Calculated properties

| formula | space group | theory | result |
|---|---|---|---|
| NiLa4O8 | Cmmm, no. 65 | r²SCAN+U | hydrostatic pressure coefficient of the energy gap -6.1 meV/GPa; calculated change in band gap per unit volumetric strain 0.83 eV; calculated logarithmic volume derivative of the minimum direct bandgap 1.12 eV; bulk modulus under hydrostatic loading 136 GPa |
| Pd2CaP | Cmcm, no. 63 | r²SCAN | unscreened free-carrier plasma energy ħω_p 3.92 eV; smallest principal Drude plasma energy ħω_p 3.40 eV; energy of the lowest-lying plasmon 15.88 eV; plasmonic quality factor −ε1/ε2 at 633 nm 0.12; solar absorptance at zero transmittance 49 %; daylight transmittance of a 10 nm film 39 % |
| Sn4Pt3Ir | P2/m, no. 10 | r²SCAN | N(EF) with SOC 0.41 per eV per atom |
| InNi2Tb2 | P4/mbm, no. 127 | r²SCAN | magnitude of the In quadrupole coupling constant 163 MHz; maximum indium nuclear quadrupole resonance (NQR) frequency 27.1 MHz |
| Zn2Rh3La | P6/mmm, no. 191 | r²SCAN | lightness (L*) 81; a* (CIELAB colour) -1; CIELAB b* 10; CIE 1976 a,b chroma 10 |
| Rb5PSe4F2 | Amm2 | r²SCAN+rVV10 | minimum P–Se interatomic distance 2.20 Å; minimum Rb–F interatomic distance 2.66 Å |
| Nb2ZrCa3N6 | C2/m, no. 12 | r²SCAN | mean imaginary dielectric constant ε₂ due to interband transitions at wavelengths of 800 to 2500 nm 2.0 |
| barium fluosilicate | R-3m, no. 166 | r²SCAN + SOC | valence-band spin splitting 0.00 meV; spin-splitting parameter α of the valence band 0.00 eV Å; spin-orbit-induced spin splitting in the conduction band 0.00 meV; spin-splitting coefficient αCB 0.00 eV Å |
| Pt3IrRh12 | P4/mmm, no. 123 | r²SCAN | Drude plasma frequency 7.32 eV; √⟨v_F²⟩ 4.68 ×10⁵ m/s; resistivity–mean free path product (ρλ) 4.63 ×10⁻¹⁶ Ω m²; lowest free-carrier plasma energy 6.73 eV; max. plasma freq. 7.60 eV; resistivity × MFP along the best axis 4.32 ×10⁻¹⁶ Ω m² |
| C17H19N | P-1 | r²SCAN+rVV10 | C 2p electron count per atom (filled states) 2.9; occupied C 2p band center relative to the valence band maximum -4.65 eV; H 1s electron count per atom (filled states) 0.7; occupied H 1s band center relative to the valence band maximum -5.44 eV; N 2p electron count per atom (filled states) 3.9; occupied N 2p band center relative to the valence band maximum -3.86 eV |
| Pt2MgAgO6 | Cmmm, no. 65 | r²SCAN + SOC | orbital moment of Ag for c-axis magnetisation 0.064 Bohr magnetons; orbital contribution to the Ag magnetic moment with spins oriented along the a axis 0.018 Bohr magnetons |
| AgBa2F6 | Cmce, no. 64 | r²SCAN | mass density 5.61 g cm⁻³ |
| Sn4Fe2Y3 | P-1, no. 2 | r²SCAN | largest sphere-integrated spin magnetic moment 2.72 Bohr magnetons |
| Zr2NiN2 | I4/mmm, no. 139 | r²SCAN | imaginary part of the interband dielectric function at 3 eV 8.8; imaginary part of the interband dielectric function at 5 eV 11 |
| GaInZn | F-43m, no. 216 | r²SCAN | E_form 0.04 eV per atom |
| ScLa2SbO7 | Imma, no. 74 | r²SCAN shifted to the HSE06 gap | direct optical absorption onset E_onset at 1 μm⁻¹ 4.72 eV; calculated onset energy in excess of the band gap Eg 0.22 eV; direct optical absorption onset E_onset at 10 μm⁻¹ 5.83 eV; 589 nm absorption coefficient due to k-conserving transitions 0.00 per μm; theoretical maximum power conversion efficiency of a 0.5 μm thick solar cell from direct absorption 0.0 % |